Relaxed structures from a DFT study of N on O's site near the interface of Al2SiO5 on GaN(0001)

They can include metastable forms and reference structures, such as a clean host or a free molecule. Learned potentials proposed many of the starting structures, and made any amorphous part.

A periodic cell (Al60Ga150H8N151O151Si30, charge +3, net moment 2 μB), relaxed in HSE06:
550
Lattice="11.037 11.47 0 -11.92 11.47 0 0.5053 -0.5656 23.5528" pbc="T T T"
N 4.975 6.299 0.016
N -8.333 12.399 0.042
N 3.14 12.402 0.042
N 0.471 1.669 0.072
N 2.707 3.967 0.092
N -3.403 5.555 0.085
N -1.191 7.847 0.07
N -4.239 8.606 0.056
N 7.239 8.613 0.075
N -10.484 10.139 0.053
N 0.993 10.142 0.051
N -2.101 10.874 0.09
N 9.38 10.877 0.087
N 0.024 13.138 0.071
N 2.251 15.438 0.096
N -3.853 17.027 0.093
N -1.643 19.318 0.074
Ga -3.466 12.193 0.507
Ga 8.016 12.202 0.495
Ga -6.537 12.968 0.495
Ga 4.939 12.97 0.499
Ga 3.198 19.006 0.548
Ga 1.427 5.302 0.632
Ga -1.605 6.009 0.622
Ga -4.783 6.825 0.633
Ga 3.631 7.544 0.575
Ga -5.625 9.835 0.571
Ga 5.851 9.846 0.583
Ga -8.665 10.563 0.607
Ga 2.807 10.572 0.614
Ga -4.351 15.207 0.561
Ga 7.131 15.205 0.551
Ga -7.409 15.988 0.594
Ga 4.067 15.988 0.581
Ga 0.973 16.77 0.631
Ga -2.049 17.48 0.625
Ga -0.793 3.007 0.653
Ga 0.591 8.332 0.658
Ga -2.539 9.082 0.732
Ga -11.811 11.385 0.726
Ga -0.337 11.384 0.727
Ga -9.675 13.667 0.699
Ga 1.798 13.67 0.701
Ga -1.239 14.476 0.655
Ga -5.214 18.308 0.664
Ga 0.143 19.804 0.659
Ga -2.977 20.561 0.741
N -3.885 3.741 2.52
N -7.866 7.564 2.54
N -5.634 9.886 2.536
N 5.843 9.886 2.545
N -3.456 12.163 2.492
N 8.023 12.162 2.481
N -6.525 12.921 2.483
N 4.95 12.919 2.481
N -4.326 15.214 2.53
N -0.795 2.981 2.599
N 1.425 5.298 2.584
N -1.657 6.042 2.576
N -4.76 6.813 2.588
N 3.612 7.565 2.555
N 0.558 8.336 2.591
N -2.536 9.103 2.647
N -8.725 10.622 2.567
N 2.75 10.625 2.569
N -11.829 11.382 2.643
N -0.353 11.383 2.645
N -9.631 13.666 2.623
N 1.844 13.667 2.626
N -1.239 14.452 2.603
N -7.41 15.971 2.564
N 4.065 15.97 2.554
N 0.979 16.769 2.586
N -2.1 17.511 2.586
N -5.198 18.283 2.613
N 0.117 19.805 2.594
N -2.976 20.575 2.656
Ga -2.575 2.469 3.178
Ga 2.744 4 3.195
Ga -0.342 4.768 3.213
Ga -3.438 5.526 3.183
Ga -6.536 6.289 3.172
Ga 4.941 6.29 3.183
Ga 1.872 7.063 3.236
Ga -1.21 7.818 3.233
Ga -4.327 8.595 3.208
Ga 7.154 8.603 3.218
Ga -7.402 9.342 3.179
Ga 4.073 9.349 3.182
Ga -10.48 10.118 3.239
Ga 0.995 10.118 3.24
Ga -2.135 10.9 3.231
Ga 9.345 10.908 3.23
Ga -5.211 11.66 3.176
Ga 6.27 11.667 3.173
Ga -8.279 12.399 3.199
Ga 3.2 12.403 3.203
Ga -3.015 13.939 3.184
Ga -6.09 14.698 3.17
Ga 5.387 14.701 3.165
Ga 2.306 15.473 3.195
Ga -0.779 16.238 3.22
Ga -3.875 16.995 3.198
Ga 1.439 18.535 3.235
Ga -1.646 19.29 3.235
Ga 0.522 1.704 3.252
Ga 0.08 13.174 3.257
N -2.566 2.46 5.14
N -3.439 5.524 5.143
N -6.538 6.291 5.133
N 4.938 6.29 5.148
N -7.412 9.354 5.147
N 4.061 9.357 5.144
N -5.207 11.657 5.145
N 6.271 11.658 5.137
N -6.09 14.7 5.139
N 5.385 14.699 5.129
N 0.529 1.697 5.2
N 2.733 3.99 5.156
N -0.346 4.759 5.161
N 1.854 7.063 5.18
N -1.222 7.831 5.181
N -4.33 8.597 5.164
N 7.15 8.599 5.176
N -10.498 10.124 5.191
N 0.977 10.125 5.188
N -2.126 10.896 5.181
N 9.354 10.899 5.179
N -8.294 12.405 5.164
N 3.185 12.406 5.165
N 0.086 13.17 5.208
N -3.005 13.938 5.152
N 2.296 15.463 5.158
N -0.781 16.229 5.173
N -3.875 16.993 5.17
N 1.422 18.534 5.186
N -1.653 19.302 5.185
Ga 0.086 -0.086 5.829
Ga 2.299 2.21 5.806
Ga -0.804 2.978 5.784
Ga -3.89 3.738 5.765
Ga 4.495 4.503 5.76
Ga 1.417 5.271 5.788
Ga -1.672 6.037 5.772
Ga -4.777 6.799 5.763
Ga 6.699 6.804 5.76
Ga -7.837 7.568 5.79
Ga 3.624 7.576 5.778
Ga 0.541 8.345 5.821
Ga -2.563 9.101 5.792
Ga 8.927 9.107 5.785
Ga -5.656 9.867 5.789
Ga 5.814 9.88 5.779
Ga -8.73 10.62 5.814
Ga 2.743 10.625 5.815
Ga -0.357 11.382 5.829
Ga -3.447 12.162 5.801
Ga 8.027 12.161 5.808
Ga -6.537 12.923 5.783
Ga 4.946 12.927 5.787
Ga 1.863 13.683 5.806
Ga -1.24 14.45 5.796
Ga -4.33 15.204 5.777
Ga 4.065 15.981 5.767
Ga 0.989 16.743 5.795
Ga -2.096 17.513 5.773
Ga 0.113 19.816 5.827
N -0.802 2.974 7.739
N -3.891 3.732 7.723
N 4.48 4.497 7.724
N 1.416 5.272 7.738
N -1.665 6.039 7.719
N -4.784 6.797 7.718
N 6.691 6.798 7.737
N -7.837 7.565 7.74
N 3.615 7.572 7.724
N 8.932 9.097 7.745
N 5.799 9.879 7.737
N -6.552 12.935 7.746
N 4.934 12.925 7.746
N 4.055 15.981 7.725
N -2.082 17.517 7.73
N 0.072 -0.096 7.802
N 2.285 2.204 7.783
N 0.547 8.362 7.775
N -2.563 9.1 7.751
N -5.663 9.875 7.752
N -8.743 10.619 7.785
N 2.729 10.619 7.782
N -0.37 11.379 7.801
N 8.029 12.148 7.773
N -3.44 12.167 7.768
N 1.85 13.677 7.78
N -1.241 14.452 7.768
N -4.332 15.204 7.769
N 0.987 16.745 7.751
N 0.121 19.831 7.789
Ga -0.349 4.758 8.348
Ga -3.442 5.532 8.305
Ga 4.892 6.278 8.333
Ga 7.145 8.618 8.298
Ga -3.852 17.017 8.261
Ga 0.502 1.698 8.389
Ga -2.561 2.474 8.371
Ga 2.721 4.002 8.385
Ga -6.54 6.279 8.394
Ga 1.86 7.058 8.371
Ga -1.223 7.824 8.353
Ga -4.335 8.576 8.351
Ga -7.423 9.33 8.416
Ga 4.045 9.331 8.415
Ga -2.143 10.868 8.424
Ga 9.339 10.868 8.43
Ga -5.22 11.665 8.354
Ga 6.25 11.655 8.384
Ga -8.305 12.394 8.403
Ga 3.184 12.394 8.401
Ga 0.077 13.165 8.389
Ga -2.989 13.935 8.387
Ga -6.13 14.715 8.357
Ga 5.371 14.717 8.36
Ga 2.31 15.472 8.382
Ga -0.766 16.234 8.363
Ga 1.449 18.532 8.378
Ga -1.646 19.307 8.365
Ga -10.499 10.145 8.466
Ga 0.974 10.137 8.461
N -3.424 5.541 10.237
N 7.13 8.596 10.241
N -3.834 17.045 10.24
N -2.552 2.481 10.337
N -0.338 4.749 10.302
N 4.895 6.256 10.303
N 1.866 7.048 10.301
N -1.192 7.813 10.293
N -4.349 8.565 10.297
N -5.233 11.704 10.292
N 6.236 11.654 10.348
N 5.361 14.725 10.312
N -0.759 16.234 10.336
N 1.459 18.528 10.314
N -1.615 19.294 10.321
N 0.477 1.689 10.361
N 2.713 4.005 10.365
N -7.425 9.306 10.377
N 4.037 9.295 10.366
N 9.29 10.837 10.428
N -2.194 10.876 10.408
N -8.308 12.399 10.375
N 3.176 12.387 10.371
N 0.046 13.164 10.362
N -2.999 13.981 10.434
N -6.129 14.748 10.365
N 2.295 15.467 10.355
N 4.491 17.723 10.359
N -10.512 10.18 10.491
N 0.957 10.17 10.484
Ga 6.668 6.824 10.592
Ga -4.352 15.28 10.706
Ga -1.668 6.039 10.843
Ga 2.252 2.205 10.885
Ga -3.897 3.788 10.854
Ga -4.771 6.772 10.893
Ga 0.56 8.318 10.928
Ga -5.65 9.872 10.861
Ga 5.798 9.851 10.94
Ga -6.554 12.929 10.943
Ga 4.931 12.942 10.941
Ga 1.836 13.673 10.884
Ga 1.015 16.777 10.935
Ga -2.063 17.529 10.87
Ga 0.157 19.801 10.932
Ga -0.803 3.005 10.973
Ga 4.438 4.528 11.043
Ga 1.395 5.305 10.951
Ga -2.58 9.019 10.985
Ga 8.882 9.005 11.002
Ga -0.449 11.402 11.032
Ga -3.513 12.17 11.006
Ga 7.985 12.183 10.957
Ga -1.203 14.479 10.991
Ga 4.053 15.971 11.04
Ga -7.834 7.524 11.104
Ga 3.595 7.532 11.091
Ga -8.678 10.602 11.106
Ga 2.791 10.599 11.098
Ga 11.025 11.408 11.054
H -2.463 8.697 12.477
O -5.45 17.525 12.506
H -3.087 19.961 12.469
O -5.472 10.285 12.61
O -3.938 3.824 12.706
O -1.708 5.681 12.691
O -4.634 6.435 12.692
O 0.959 8.162 12.736
O 5.946 9.667 12.706
N -4.813 16.491 12.731
O 0.576 19.649 12.735
O 2.185 2.127 12.754
O 3.518 7.005 12.831
O 7.835 12.524 12.824
O -6.59 13.137 12.829
O 4.986 13.271 12.808
O 1.778 13.556 12.75
O -2.017 17.187 12.778
O -0.438 0.381 12.909
O -0.425 3.151 12.886
O 4.229 4.168 12.939
O 1.148 5.427 12.852
O -8.178 10.498 12.88
O 3.329 10.538 12.859
O -0.855 11.845 12.899
O -3.668 12.401 12.904
O -0.798 14.627 12.898
O 3.715 15.625 12.917
O 0.836 16.921 12.85
O 3.181 18.585 12.895
Al 6.634 13.727 13.422
Al 0.566 1.784 13.524
Al -0.379 4.825 13.486
Al -3.299 5.415 13.495
Al 0.176 13.222 13.527
Al -0.639 16.278 13.492
Al 3.403 13.698 13.611
Al -8.135 13.751 13.617
Al 2.123 6.63 13.758
Al -5.189 12.689 13.816
Al -3.393 17.125 13.844
Al 1.786 18.127 13.789
Al -2.378 11.585 13.9
Al 9.008 11.685 13.887
O -3.346 10.016 14.048
O 8.106 10.099 14.022
Si -4.997 9.946 14.063
Si 0.566 8.809 14.161
Si 6.417 9.916 14.185
Si 0.149 20.271 14.155
Al -5.122 7.015 14.315
O -0.972 8.915 14.437
O 1.354 10.187 14.402
Si -8.616 10.827 14.373
Si 2.874 10.814 14.365
Si 3.856 16.209 14.45
O -1.402 20.304 14.382
Si 4.316 4.798 14.469
O -10.126 10.184 14.454
O -3.354 7.025 14.641
O -5.564 8.623 14.717
O -8.511 12.396 14.668
O 2.962 12.38 14.676
O -3.82 18.568 14.695
Al 8.886 8.734 14.841
O 5.145 17.031 14.845
O -2.688 4.476 14.855
O 5.579 5.644 14.944
Al -2.591 8.581 14.882
O 5.942 11.189 15.019
O -5.463 11.261 14.967
O -4.891 13.91 14.968
O -3.108 15.895 14.974
O 2.966 5.524 15.085
O 1.146 7.523 15.058
O 6.076 8.634 15.11
O 6.713 13.861 15.092
O -7.834 14.746 15.141
O 3.661 14.706 15.138
O 2.543 16.978 15.104
O 0.744 18.996 15.06
O 0.758 1.707 15.195
O 0.287 13.162 15.203
O -0.27 5.235 15.264
O -0.66 16.685 15.267
Al 6.459 7.028 15.525
O -2.277 12.201 15.469
O 9.255 12.208 15.473
O -7.864 10.326 15.814
O 3.558 10.275 15.809
Si -1.7 4.753 16.025
Si -2.029 16.161 16.087
Al 0.115 6.74 16.426
O -2.783 9.249 16.424
O 8.739 9.217 16.444
Al -0.255 18.232 16.434
Si -5.215 13.943 16.515
Al 1.1 0.835 16.582
Al -6.285 11.128 16.628
Al 5.194 11.092 16.588
Al 0.679 12.301 16.585
Si 6.272 13.906 16.586
Al -8.287 13.886 16.747
O -1.357 3.358 16.84
O -6.573 12.997 16.776
O 4.91 12.977 16.819
Al 3.245 13.851 16.755
Al 2.78 5.029 16.933
O -1.764 6.112 16.946
O -10.659 10.587 16.878
O 0.806 10.581 16.862
O -1.73 14.796 16.898
O -2.162 17.564 16.936
O 1.798 3.487 16.955
Al -2.393 12.797 17.038
Al 9.083 12.878 17.004
O 1.354 14.971 16.988
Al 2.381 16.499 16.984
O -5.289 15.392 17.157
O 6.189 15.354 17.229
O 6.695 6.844 17.335
O 2.292 12.448 17.318
O -9.195 12.459 17.311
O 1.482 6.163 17.402
O -0.281 8.147 17.378
Al -8.783 10.648 17.386
Al 2.694 10.629 17.375
O 1.07 17.647 17.43
O -0.714 19.623 17.381
O -4.126 13.108 17.473
O 7.373 13.085 17.541
O 3.907 6.647 17.622
Al 0.253 3.24 17.691
O 4.032 3.907 17.731
O -4.734 6.761 17.698
O -4.922 10.192 17.663
O 6.594 10.194 17.691
O 3.601 15.339 17.75
O 3.481 18.058 17.693
Si -3.311 9.721 17.814
Si 8.179 9.723 17.822
Al -0.14 14.669 17.778
O -0.152 1.389 17.876
O -0.566 12.831 17.905
Si 0.424 9.424 17.951
Si 0.002 20.894 17.964
Al -3.03 6.736 18.227
O -9.404 9.05 18.172
O 2.054 9.052 18.177
O -7.225 10.829 18.187
O 4.259 10.794 18.163
O -2.538 11.208 18.235
Al -3.386 18.197 18.198
O 8.959 11.169 18.26
Si 5.353 6.938 18.383
Al 2.415 7.318 18.423
Si -6.115 6.894 18.499
Al 2.023 18.791 18.468
Al -6.32 15.559 18.555
Al 5.149 15.552 18.606
O 8.365 8.396 18.773
O -3.064 8.463 18.806
O -0.151 4.111 19.127
O 5.146 8.337 19.111
O -6.455 8.321 19.193
Al -6 10.068 19.187
Al 5.505 10.098 19.178
O -0.222 10.178 19.185
O -0.593 15.57 19.188
O -3.084 16.768 19.22
O -0.64 21.658 19.192
O -2.621 5.321 19.268
Al -1.145 11.604 19.273
Al 10.343 11.614 19.262
O 5.597 5.666 19.361
Al -4.381 13.199 19.371
Al 7.115 13.199 19.402
O -2.754 14.009 19.41
O -2.3 2.554 19.461
O 4.978 17.067 19.542
O -5.726 14.285 19.596
O 5.767 14.279 19.646
Si -1.692 4.097 19.658
Si -2.157 15.541 19.658
O -4.803 11.534 19.945
O 2.097 6.945 20.024
O 6.651 11.538 19.958
O 1.626 18.433 20.061
O -0.777 0.904 20.901
O -1.234 12.373 20.908
O -6.121 10.016 21.054
O 5.345 10.004 21.051
O 1.427 2.571 21.326
O -1.322 3.823 21.282
O 2.344 4.724 21.318
O -2.076 7.303 21.307
O -3.433 9.846 21.349
O 8.031 9.85 21.341
O -10.179 11.093 21.314
O 1.301 11.096 21.309
O 7.229 13.437 21.341
O -4.264 13.465 21.316
O 0.974 14.045 21.318
O -1.824 15.277 21.285
O 1.879 16.206 21.323
O -2.54 18.79 21.304
O -5.125 7.508 21.356
O 6.339 7.527 21.392
O -8.549 9.039 21.381
O 2.923 9.019 21.383
O -7.311 14.052 21.401
O 4.169 14.107 21.417
Al -2.03 2.151 21.531
Al -5.799 5.881 21.514
O 0.332 6.043 21.485
Si 2.418 6.356 21.486
O 4.068 6.674 21.457
O 0.238 8.651 21.46
Si -4.72 10.787 21.472
Si 6.742 10.789 21.478
Si -5.697 14.402 21.513
Si 5.803 14.407 21.518
O 6.259 15.95 21.503
O -5.298 15.959 21.464
O -0.188 17.491 21.469
Si 1.993 17.833 21.505
O 3.622 18.159 21.496
O -0.208 20.114 21.469
Al 0.482 4.237 21.606
Al 5.678 5.917 21.614
Al -6.866 8.45 21.576
Al 4.604 8.453 21.611
Al -2.491 13.603 21.556
Al 0.013 15.71 21.585
Al -3.541 8.132 21.713
Al 7.927 8.147 21.736
Al 0.841 0.994 21.771
Al 3.061 3.2 21.801
Si -9.959 9.589 21.832
Si 1.52 9.593 21.832
Al 0.397 12.466 21.771
Al 2.608 14.686 21.803
Si -0.592 7.319 21.87
Si -1.054 18.787 21.87
H -2.939 5.003 22.62
H -1.594 10.23 22.626
H 9.895 10.228 22.623
H -7.883 11.833 22.576
H 3.589 11.837 22.576
H -3.378 16.481 22.627
N -4.744 11.131 23.244
N 6.728 11.125 23.25
N -2.009 1.938 23.428
N 2.335 6.53 23.369
N -2.463 13.402 23.442
N -5.604 14.17 23.413
N 5.876 14.162 23.418
N 1.875 17.998 23.37
N 0.219 4.177 23.53
N -6.004 5.72 23.534
N -6.848 8.746 23.515
N 4.625 8.749 23.532
N -0.238 15.643 23.523
